{"compound": "ZnInGaTe2Se2", "space_group": "C2", "method": "r2SCAN+rVV10", "vibrational free energy (50 K) [meV/atom]": 24, "vibrational free energy (100 K) [meV/atom]": 18, "vibrational free energy (200 K) [meV/atom]": -7, "vibrational free energy (298 K) [meV/atom]": -44, "vibrational free energy (600 K) [meV/atom]": -199, "vibrational free energy (1000 K) [meV/atom]": -465}
{"compound": "KLaGeS₄", "space_group": "P2₁, #4", "method": "r2SCAN+rVV10", "vibrational free energy (50 K) [meV/atom]": 34, "vibrational free energy (100 K) [meV/atom]": 30, "vibrational free energy (200 K) [meV/atom]": 11, "vibrational free energy (298 K) [meV/atom]": -19, "vibrational free energy (600 K) [meV/atom]": -152, "vibrational free energy (1000 K) [meV/atom]": -388}
{"compound": "SrSi6N8", "space_group": "Imm2", "method": "r²SCAN", "vibrational free energy (50 K) [meV/atom]": 104, "vibrational free energy (100 K) [meV/atom]": 103, "vibrational free energy (200 K) [meV/atom]": 98, "vibrational free energy (298 K) [meV/atom]": 88, "vibrational free energy (600 K) [meV/atom]": 29, "vibrational free energy (1000 K) [meV/atom]": -100}
{"compound": "BaS2", "space_group": "I4/mcm", "method": "r2SCAN+rVV10", "vibrational free energy (50 K) [meV/atom]": 31, "vibrational free energy (100 K) [meV/atom]": 26, "vibrational free energy (200 K) [meV/atom]": 4, "vibrational free energy (298 K) [meV/atom]": -28, "vibrational free energy (600 K) [meV/atom]": -170, "vibrational free energy (1000 K) [meV/atom]": -417}
{"compound": "MgCl₂·2H₂O", "space_group": "C2/m, #12", "method": "r2SCAN+rVV10", "vibrational free energy (50 K) [meV/atom]": 163, "vibrational free energy (100 K) [meV/atom]": 161, "vibrational free energy (200 K) [meV/atom]": 151, "vibrational free energy (298 K) [meV/atom]": 135, "vibrational free energy (600 K) [meV/atom]": 55, "vibrational free energy (1000 K) [meV/atom]": -96}
{"compound": "Ni4Pt", "space_group": "I4/m", "method": "r²SCAN", "vibrational free energy (50 K) [meV/atom]": 34, "vibrational free energy (100 K) [meV/atom]": 32, "vibrational free energy (200 K) [meV/atom]": 16, "vibrational free energy (298 K) [meV/atom]": -11, "vibrational free energy (600 K) [meV/atom]": -134, "vibrational free energy (1000 K) [meV/atom]": -357}
{"compound": "MnThTe₃", "space_group": "Cmcm, #63", "method": "r2SCAN+rVV10", "vibrational free energy (50 K) [meV/atom]": 18, "vibrational free energy (100 K) [meV/atom]": 11, "vibrational free energy (200 K) [meV/atom]": -19, "vibrational free energy (298 K) [meV/atom]": -60, "vibrational free energy (600 K) [meV/atom]": -230, "vibrational free energy (1000 K) [meV/atom]": -516}
{"compound": "CuGaTeSe", "space_group": "I2₁2₁2₁, #24", "method": "r2SCAN+rVV10", "vibrational free energy (50 K) [meV/atom]": 26, "vibrational free energy (100 K) [meV/atom]": 21, "vibrational free energy (200 K) [meV/atom]": -3, "vibrational free energy (298 K) [meV/atom]": -37, "vibrational free energy (600 K) [meV/atom]": -185, "vibrational free energy (1000 K) [meV/atom]": -442}
{"compound": "CrS₂", "space_group": "R3m, #160", "method": "r2SCAN+rVV10", "vibrational free energy (50 K) [meV/atom]": 53, "vibrational free energy (100 K) [meV/atom]": 52, "vibrational free energy (200 K) [meV/atom]": 42, "vibrational free energy (298 K) [meV/atom]": 25, "vibrational free energy (600 K) [meV/atom]": -69, "vibrational free energy (1000 K) [meV/atom]": -251}
{"compound": "CuMoF₆", "space_group": "P-1, #2", "method": "r2SCAN+U", "vibrational free energy (50 K) [meV/atom]": 52, "vibrational free energy (100 K) [meV/atom]": 50, "vibrational free energy (200 K) [meV/atom]": 37, "vibrational free energy (298 K) [meV/atom]": 16, "vibrational free energy (600 K) [meV/atom]": -88, "vibrational free energy (1000 K) [meV/atom]": -283}
{"compound": "AlWO₄", "space_group": "Cmmm, #65", "method": "r2SCAN+U", "vibrational free energy (50 K) [meV/atom]": 80, "vibrational free energy (100 K) [meV/atom]": 79, "vibrational free energy (200 K) [meV/atom]": 73, "vibrational free energy (298 K) [meV/atom]": 60, "vibrational free energy (600 K) [meV/atom]": -11, "vibrational free energy (1000 K) [meV/atom]": -160}
{"compound": "C₅H₁₀N₂O", "space_group": "Cc, #9", "method": "r2SCAN+rVV10", "vibrational free energy (50 K) [meV/atom]": 231, "vibrational free energy (100 K) [meV/atom]": 230, "vibrational free energy (200 K) [meV/atom]": 224, "vibrational free energy (298 K) [meV/atom]": 215, "vibrational free energy (600 K) [meV/atom]": 171, "vibrational free energy (1000 K) [meV/atom]": 78}
{"compound": "LaNi₂Si", "space_group": "R-3m, #166", "method": "r²SCAN", "vibrational free energy (50 K) [meV/atom]": 33, "vibrational free energy (100 K) [meV/atom]": 30, "vibrational free energy (200 K) [meV/atom]": 11, "vibrational free energy (298 K) [meV/atom]": -18, "vibrational free energy (600 K) [meV/atom]": -150, "vibrational free energy (1000 K) [meV/atom]": -383}
{"compound": "LuPd2Sn", "space_group": "Fm-3m", "method": "r²SCAN", "vibrational free energy (50 K) [meV/atom]": 16, "vibrational free energy (100 K) [meV/atom]": 9, "vibrational free energy (200 K) [meV/atom]": -22, "vibrational free energy (298 K) [meV/atom]": -65, "vibrational free energy (600 K) [meV/atom]": -240, "vibrational free energy (1000 K) [meV/atom]": -533}
{"compound": "Co₄MnS₈", "space_group": "C2/m, #12", "method": "r²SCAN", "vibrational free energy (50 K) [meV/atom]": 47, "vibrational free energy (100 K) [meV/atom]": 45, "vibrational free energy (200 K) [meV/atom]": 34, "vibrational free energy (298 K) [meV/atom]": 14, "vibrational free energy (600 K) [meV/atom]": -88, "vibrational free energy (1000 K) [meV/atom]": -282}
{"compound": "AsP₃", "space_group": "Pm, #6", "method": "r2SCAN+rVV10", "vibrational free energy (50 K) [meV/atom]": 43, "vibrational free energy (100 K) [meV/atom]": 41, "vibrational free energy (200 K) [meV/atom]": 27, "vibrational free energy (298 K) [meV/atom]": 4, "vibrational free energy (600 K) [meV/atom]": -107, "vibrational free energy (1000 K) [meV/atom]": -313}
{"compound": "SrLa₂Te₄", "space_group": "I-42d, #122", "method": "r2SCAN+rVV10", "vibrational free energy (50 K) [meV/atom]": 17, "vibrational free energy (100 K) [meV/atom]": 9, "vibrational free energy (200 K) [meV/atom]": -20, "vibrational free energy (298 K) [meV/atom]": -62, "vibrational free energy (600 K) [meV/atom]": -234, "vibrational free energy (1000 K) [meV/atom]": -523}
{"compound": "chalcopyrite CdGeAs2", "space_group": "I-42d", "method": "r2SCAN+rVV10", "vibrational free energy (50 K) [meV/atom]": 29, "vibrational free energy (100 K) [meV/atom]": 23, "vibrational free energy (200 K) [meV/atom]": 1, "vibrational free energy (298 K) [meV/atom]": -32, "vibrational free energy (600 K) [meV/atom]": -176, "vibrational free energy (1000 K) [meV/atom]": -426}
{"compound": "Ba₂NdAlO₅", "space_group": "P2₁, #4", "method": "r²SCAN", "vibrational free energy (50 K) [meV/atom]": 54, "vibrational free energy (100 K) [meV/atom]": 50, "vibrational free energy (200 K) [meV/atom]": 35, "vibrational free energy (298 K) [meV/atom]": 12, "vibrational free energy (600 K) [meV/atom]": -99, "vibrational free energy (1000 K) [meV/atom]": -302}
{"compound": "ScF₃", "space_group": "P6/mmm, #191", "method": "r²SCAN", "vibrational free energy (50 K) [meV/atom]": 52, "vibrational free energy (100 K) [meV/atom]": 49, "vibrational free energy (200 K) [meV/atom]": 37, "vibrational free energy (298 K) [meV/atom]": 15, "vibrational free energy (600 K) [meV/atom]": -90, "vibrational free energy (1000 K) [meV/atom]": -286}
{"compound": "CaPtF₆", "space_group": "P-31c, #163", "method": "r²SCAN", "vibrational free energy (50 K) [meV/atom]": 54, "vibrational free energy (100 K) [meV/atom]": 51, "vibrational free energy (200 K) [meV/atom]": 37, "vibrational free energy (298 K) [meV/atom]": 15, "vibrational free energy (600 K) [meV/atom]": -92, "vibrational free energy (1000 K) [meV/atom]": -290}
{"compound": "MnGaSn", "space_group": "I4/mmm", "method": "r²SCAN", "vibrational free energy (50 K) [meV/atom]": 24, "vibrational free energy (100 K) [meV/atom]": 20, "vibrational free energy (200 K) [meV/atom]": -3, "vibrational free energy (298 K) [meV/atom]": -38, "vibrational free energy (600 K) [meV/atom]": -186, "vibrational free energy (1000 K) [meV/atom]": -443}
{"compound": "CuCoPdO4", "space_group": "Imma", "method": "r2SCAN+U", "vibrational free energy (50 K) [meV/atom]": 72, "vibrational free energy (100 K) [meV/atom]": 71, "vibrational free energy (200 K) [meV/atom]": 64, "vibrational free energy (298 K) [meV/atom]": 50, "vibrational free energy (600 K) [meV/atom]": -27, "vibrational free energy (1000 K) [meV/atom]": -184}
{"compound": "CdSc2S4", "space_group": "Fd-3m", "method": "r²SCAN", "vibrational free energy (50 K) [meV/atom]": 39, "vibrational free energy (100 K) [meV/atom]": 36, "vibrational free energy (200 K) [meV/atom]": 21, "vibrational free energy (298 K) [meV/atom]": -4, "vibrational free energy (600 K) [meV/atom]": -123, "vibrational free energy (1000 K) [meV/atom]": -339}